First-principles data

Crystal & Symmetry & Case & Method & Remark & Result & experimental value \\
\hline
orthorhombic HfNAt & Pmmn, no. 59 & two-dimensional structure, 1 layer & rVV10 & - & ΔH$_f$ -1.37 eV/atom & - \\
TaNbWCo9 & C2 & - & HSE03 & - & DOS near E$_F$ (about ±0.4 eV) 0.527 states/eV per atom & - \\
Ba8AgAs5 & I-4 & neutral Ba vacancy (site 2 of 2), 28-atom cell, from the pure elements & HSE06 & doubtful: it includes the strain energy of another functional's geometry & ΔE$_f$ 1.99 eV & - \\
cubic NiCr$_3$ & Pm-3n, no. 223 & Pt-on-Ni substitution, 1 in 8 & r²SCAN+rVV10 & - & DOS near E$_F$ (about ±0.4 eV) 1.309 states/eV per atom & - \\
hexagonal AlAuNb & P-6m2, no. 187 & Ga-on-Al substitution, 1 in 12 & PET-OMAD-S (machine-learned potential) & - & energy of substitution 0.12 eV & - \\
trigonal NiPdK$_2$H$_6$ & P-3m1, no. 164 & Fe-on-Ni substitution, 1 in 6 & r²SCAN+rVV10 & doubtful: it includes the strain energy of another functional's geometry & energy of substitution 1.00 eV & - \\
monoclinic Al$_{15}$Ag$_2$NiTi$_3$ & Cm, no. 8 & - & PBEsol & - & cell volume per atom 15.9 Å3/atom & - \\
monoclinic Mn$_2$Na$_3$SbO$_6$ & C2/m, no. 12 & Pb-on-Mn substitution, 1 in 6 & HSEsol & - & calculated largest gap near E$_F$ 2.832 eV; calculated occupied-unoccupied gap 2.832 eV; net spin magnetisation per cell 5 Bohr magnetons; largest atomic spin magnetic moment 4.446 Bohr magnetons & - \\
(100) tetragonal FeKAs surface & P4/nmm, no. 129 & 7.7 Å film & PBEsol+DMFT & - & largest persistent d-electron local moment in the paramagnet 1.836 Bohr magnetons; maximum short-time (τ = 0) d-shell moment 2.303 Bohr magnetons & - \\
MoRh & P4/mmm & (110) surface, 5.8 Å film & HSE06 & - & DOS near E$_F$ (about ±0.2 eV) 0.865 states/eV per atom & - \\
tetragonal SnIn$_3$Pd$_{12}$ & P4/mmm, no. 123 & Hg-on-In substitution (site 1 of 2), 1 in 6 & SG4 & - & DOS near E$_F$ (about ±0.4 eV) 0.760 states/eV per atom & - \\
RbSnCl3 & Amm2 & (010) surface, 15.2 Å film & rev-vdW-DF2 & doubtful: the cells may differ in a second way, such as a distortion that only some of them made, so their differences needn't come from the stated change & VBM depth below vacuum 5.41 eV & - \\
monoclinic Ni$_3$Co$_3$Fe$_4$ & Pm, no. 6 & neutral Co-site vacancy (next to 4 Co, 2 Fe and 6 Ni), 40-atom cell & r2SCAN & doubtful: the cells may differ in a second way, such as a distortion that only some of them made, so their differences needn't come from the stated change & DOS near E$_F$ (about ±0.4 eV) 0.751 states/eV per atom; spin polarisation near the Fermi level -65.85 %; net spin magnetisation per cell 73.58 Bohr magnetons; largest atomic spin magnetic moment 3.030 Bohr magnetons & - \\
monoclinic In2GaAlTe4 & C2, #5 & - & PBEsol & - & calculated direct gap E$_g$,dir 0.492 eV & - \\
orthorhombic PbSn$_3$Ru$_2$ & Fmm2, no. 42 & - & SevenNet-l3i5 (machine-learned potential) & - & shear modulus (VRH average) 21.77 GPa; Young's modulus (Voigt–Reuss–Hill average) 60.56 GPa; largest normal-mode wavenumber at the simulation cell's Brillouin-zone center 174.8 1/cm; alloy formation enthalpy from the I4/mcm parent compounds RuSn$_2$ and RuPb$_2$ 0.755 meV/atom; Hill-averaged Poisson ratio 0.391; polycrystalline longitudinal elastic wave velocity v$_l$ 3.459 km s⁻¹ & - \\
(010) monoclinic CoLaC surface & P2$_1$/c, no. 14 & 12.5 Å film & PBEsol & - & work function Φ 2.60 eV & - \\
rhombohedral MoY$_6$O$_{12}$ & R-3, no. 148 & Ti-on-Y substitution, 1 in 12 & HSE06 & - & energy of substitution 0.94 eV & - \\
CrPd4Au4 & I4/mmm & (100) surface, 8.4 Å film & PBEsol & not the ground state & work function Φ 4.95 eV & - \\
tetragonal AlHfC$_2$ & P4/mmm, no. 123 & neutral Al on the Hf site, 32-atom cell & MS-PBEl & - & DOS near E$_F$ (about ±0.4 eV) 0.501 states/eV per atom & - \\
CsK2Sb & Fm-3m & (110) surface, 12.1 Å film & HSE06 & - & calculated direct gap E$_g$,dir 0.888 eV & CsK2Sb (cubic, Fm-3m): band gap = 1.0 eV (p-type photocathode) \\
(010) orthorhombic Al$_2$AuTi$_3$ surface & Cmmm, no. 65 & 11.7 Å film & MS-PBEl & doubtful: it includes the strain energy of another functional's geometry & E$_{surf}$ 1.86 J/m^2 & - \\
NiCr2S4 & C2/m & (001) surface, 15.4 Å film & PBEsol & - & E$_{surf}$ 1.38 J/m^2 & - \\
(001) Fe3C-type Pt$_3$Si surface & - & 8.3 Å film & r2SCAN & - & E$_{surf}$ 1.74 J/m^2 & - \\
NaICl2 & P63/mmc & (10-10) surface, 3.8 Å film & PBEsol & - & E$_{surf}$ 0.08 J/m^2 & - \\